| crystal | symmetry | functional | G-modulus [GPa] | Young's modulus (Y) [GPa] | transverse contraction ratio | D_calc [g/cm3] | bulk modulus −V(∂P/∂V) [GPa] | universal anisotropic index | measured |
|---|---|---|---|---|---|---|---|---|---|
| Ir5In2Sn5 | I4mm, No. 107 | r²SCAN | 64.2 | 169 | 0.32 | 12.4 | 154 | 0.26 | - |
| Ti5In2 | C2/m, No. 12 | r²SCAN | 45.9 | 120 | 0.30 | 6.03 | 101 | 4.3 | - |
| C12H9Ag3As2N2O12 | P-1, No. 2 | r2SCAN+rVV10 | 7.6 | 20.9 | 0.37 | 3.16 | 25.3 | 4.1 | - |
| HfTi2NiRh2Al3 | Amm2, No. 38 | r²SCAN | 80.1 | 207 | 0.29 | 7.51 | 165 | 0.15 | - |
| C16H15NO | P1, No. 1 | r2SCAN+rVV10 | 4.4 | 11.7 | 0.33 | 1.34 | 10.4 | 3.9 | - |
| LaMg2Pd4Al | R-3m | r²SCAN | 24.4 | 67.0 | 0.37 | 7.20 | 88.2 | 0.38 | - |
| YPd7As2 | I4/mmm | r²SCAN | 38.9 | 107 | 0.38 | 9.64 | 144 | 0.23 | - |
| Ta7B4C4 | Immm, No. 71 | r²SCAN | 216 | 530 | 0.23 | 14 | 321 | 0.15 | - |
| Ni6ZnGa | P4/mmm, No. 123 | r²SCAN | 83.1 | 219 | 0.32 | 9.15 | 198 | 1.7 | - |
| DyBi2O4Cl | P4/mmm, No. 123 | r²SCAN | 41.3 | 105 | 0.28 | 8.45 | 70.0 | 2.0 | - |
| Mg2Co3Sn | R-3m, No. 166 | r²SCAN | 61.0 | 153 | 0.25 | 6.14 | 104 | 0.20 | - |
| BaCuPd2F8 | P-1, No. 2 | r²SCAN | 17.9 | 48.1 | 0.34 | 5.26 | 41.2 | 3.1 | - |
| cubic Laves phase LaAl2 | - | r²SCAN | 48.4 | 118 | 0.22 | 4.76 | 70.1 | 0.11 | density = 4.74 g/cm³ (X-ray density), bulk modulus = 69 GPa |
| Mg2TaN3 | C2/c | r²SCAN | 79.2 | 204 | 0.29 | 6.14 | 157 | 1.7 | - |
| La2Ga3 | Cmcm | r²SCAN | 38.6 | 95.2 | 0.23 | 6.31 | 58.8 | 0.42 | - |
| C2HK5N4 | P4/ncc, No. 130 | r2SCAN+rVV10 | 14.4 | 37.2 | 0.29 | 2.09 | 30.1 | 0.36 | - |